According to a collision-limit estimate on ωB97M(2)//PBE0-D3(BJ), the gas-phase reaction [Ga(NH2)]2 → 2 Ga(NH2) (remark: not checked against measurements) has a log10 of an upper bound on the high-pressure rate constant in s⁻¹ at 200 °C of 9.1, a log10 of an upper bound on the high-pressure rate constant in s⁻¹ at 300 °C of 10.6 and a log10 of an upper bound on the high-pressure rate constant in s⁻¹ at 400 °C of 11.6. At the a collision-limit estimate on r²SCAN-D4//PBE0-D3(BJ) level, the gas-phase reaction AlMe2Cl(thf) → AlMe2Cl + THF (thf: tetrahydrofuran) (remark: not checked against measurements) shows a log10 of an upper bound on the high-pressure rate constant in s⁻¹ at 200 °C of 6.4, a log10 of an upper bound on the high-pressure rate constant in s⁻¹ at 300 °C of 8.5 and a log10 of an upper bound on the high-pressure rate constant in s⁻¹ at 400 °C of 10.0. At the a collision-limit estimate on ωB97M(2)//PBE0-D3(BJ) level, the gas-phase reaction PMe2(OSiMe3) → PMe2 + OSiMe3 (remark: not checked against measurements) shows a log10 of an upper bound on the high-pressure rate constant in s⁻¹ at 200 °C of -27.2, a log10 of an upper bound on the high-pressure rate constant in s⁻¹ at 300 °C of -19.0 and a log10 of an upper bound on the high-pressure rate constant in s⁻¹ at 400 °C of -13.2. According to a collision-limit estimate on ωB97M-V//PBE0-D3(BJ), the gas-phase reaction [Cu(OAc)]2 → 2 Cu(OAc) (remark: not checked against measurements; unsure, as CCSD(T) disagrees) has a log10 of an upper bound on the high-pressure rate constant in s⁻¹ at 200 °C of -18.6, a log10 of an upper bound on the high-pressure rate constant in s⁻¹ at 300 °C of -11.8 and a log10 of an upper bound on the high-pressure rate constant in s⁻¹ at 400 °C of -7.1.